Calculated properties

DLPNO-CCSD(T)/CBS//B3LYP-D4 plus ωB97M-V/SMD solvation run on the aqueous reaction HF + Hf(OH)3(OHf(OH)3) → HfF(OH)3 + Hf(OH)4, undissociated molecules at 1 mol/L in pure water, no explicit solvent (remark: checked against only a few measurements; the continuum hydrates HF too weakly) finished: reaction free energy at 25 °C = -40.8 kJ/mol
PBEsol run on pseudomorphic Mo film on Os(0001) (remark: the same calculation in r2SCAN+rVV10 missed its lab check on wetting) finished: film growth energy per atom for ML 1 with unstrained bulk metal as the reference (negative sign = wetting) = 0.00 eV, incremental formation energy per atom of layer 2 vs. unstrained bulk metal = 0.35 eV, incremental formation energy per atom of layer 3 vs. unstrained bulk metal = 0.37 eV, surface energy change Δγ at 1 ML, with the film metal referenced to its bulk = -0.01 J m-2, binding energy per atom of the first monolayer relative to free atoms (positive = bound) = 7.12 eV, overlayer-to-subsurface energy difference per atom, E_sub − E_surf, for the first ML capped by one substrate layer = -0.10 eV
HISS + one-dimensional multiphonon theory with HSE06 coupling run on beta-silicon nitride, Cd substituting for Si (CdSi), spin-polarized, total moment 2 μB at charge state 0 and 1 μB at charge state -1 (remark: the spin is unsure; from an extrapolated curve; near or past the s-wave limit, so it only shows fast capture; such values missed their lab check badly, and real capture can be far faster) finished: hole capture cross section by direct multiphonon emission at 300 K for the defect in charge state -1 = 8.2e-13 cm²
r2SCAN+rVV10 run on Ru(0001) (clean surface), reaction [C3H8N]* + HfCp(NMe2)3 → NMe2* + [C3H8N]Hf(C5H5)(NMe2)2* (HfCp(NMe2)3 = (cyclopentadienyl)tris(dimethylamido)hafnium) at a full inhibitor layer of trimethylamine (bound by NMe3 → C3H8N* + ½ H2; 3.2 per nm²), less one molecule per cell,, supercell area of 1.57 nm² (remark: not checked against measurements; an unconfirmed saddle) finished: ETS − E(separated reactants) = 0.83 eV, activation energy Ea referenced to the adsorbed state = 1.90 eV
r²SCAN run on amorphous In-Zn-O with In:Zn = 2:1, O atom (bonded to 2 In and 1 Zn; 2.77 Å from the defect) at an O vacancy holding one H (charge -1; as H on metal; the missing O was bonded to 3 In and 1 Zn; nearest metals In at 1.8 Å, In at 2.0 Å, Zn at 2.1 Å, In at 3.2 Å and In at 3.4 Å) (remark: such values missed their lab check; a learned potential made the glass; it may ionize in a larger cell; metals trap two of the electrons, and in HSE06 such forms are almost never as stable as charge +1; includes a lasting rearrangement of the glass) finished: nuclear quadrupole coupling constant C_Q of ¹⁷O = 4.95 MHz, electric field gradient asymmetry parameter = 0.45
DD-RSH-CAM run on arsenic triselenide (As2Se3) (space group C2/m, no. 12), Na substituting for As (NaAs), 4i lattice site, nearest-neighbour shell of 3 Se atoms, mean separation 2.47 Å finished: minimum Na–Se interatomic distance in charge state 0 = 2.92 Å, displacement of Na from the lattice site in charge state 0 = 0.58 Å, minimum Na–Se interatomic distance in charge state -2 = 2.90 Å, displacement of Na from the lattice site in charge state -2 = 0.61 Å
HSE06 run on monoclinic zirconia, Sn substituting for Zr (SnZr), charge +1, spin 1/2, about C1 symmetry, nucleus: O with 3 Zr at 2.04 to 2.18 Å, 2.87 Å from the atom with the most spin finished: local p-channel spin population (PAW-sphere projection) = 0.035 electrons
unimolecular rate theory on CCSD(T)//PBE0-D3(BJ) run on gaseous CH2CHCHCCH2, N2 bath gas at 100 Pa, reactant at 10 Pa (remark: the same calculation in ωB97M-V missed its lab check on main-group rates; faster routes may be missing) finished: lg(k_upper / s⁻¹) at 100 °C, one-step unimolecular decomposition, sum over channels = -32.2, lg(k_upper / s⁻¹) at 200 °C, one-step unimolecular decomposition, sum over channels = -21.8, lg(k_upper / s⁻¹) at 300 °C, one-step unimolecular decomposition, sum over channels = -14.9, lg(k_upper / s⁻¹) at 400 °C, one-step unimolecular decomposition, sum over channels = -10.1, T at which k_uni,max = 0.01 s⁻¹ (upper bound, all one-step unimolecular decomposition channels) = 680 °C
transition-state theory on r2SCAN+rVV10 run on a-WO3 with 4.1 OH/nm² (W native oxide model), reaction Ru(dmbd)(CO)3 → C9H9O3Ru* + H* (by C-H scission; Ru(dmbd)(CO)3 = tricarbonyl(2,3-dimethylbutadiene)ruthenium), in-plane cell area 1.46 nm², pressure of the gas 10 Pa (remark: this method missed its lab check on sticking probabilities; one patch of a glass that a learned potential made; the product can fall back, so it assumes a further step that takes 1 s; with estimated vibrations) finished: log10 of the net rate per site in s⁻¹ at 150 °C, for this reaction in the absence of competing ones = -24.5, log10 of the net rate per site in s⁻¹ at 250 °C, for this reaction in the absence of competing ones = -22.8, log10 of the net rate per site in s⁻¹ at 350 °C, for this reaction in the absence of competing ones = -21.5, log10 of the net rate per site in s⁻¹ at 450 °C, for this reaction in the absence of competing ones = -20.6
B2GP-PLYP-D3(BJ)//ωB97X-D3(BJ) run on gas-phase dissociation dmae → (CH3)2NCH2CHO + H, parent molecule: 2-dimethylaminoethoxyl radical (remark: not checked against measurements) finished: dissociation energy at 0 K = 0.63 eV
r2SCAN-D4//ωB97X-D3(BJ) run on gas-phase ion-pair formation e⁻ + ScHEt2 → ScHEt⁺ + C2H5⁻ + e⁻ (remark: not checked against measurements) finished: thermodynamic threshold (T = 0 K) = 8.97 eV
HSE06 (relaxed in HSE06) + transition-state theory with r2SCAN prefactors run on low-density a-InGaZnO4 (5.53 g/cm³) with interstitial H, S7 (168-atom structural model) (remark: a learned potential made the glass; the activation energy is too high, to judge by measurements) finished: log10 D (cm²/s) at 100 °C, q = +1 = -17.0, log10 D (cm²/s) at 200 °C, q = +1 = -13.7, log10 D (cm²/s) at 300 °C, q = +1 = -11.5, log10 D (cm²/s) at 400 °C, q = +1 = -10.0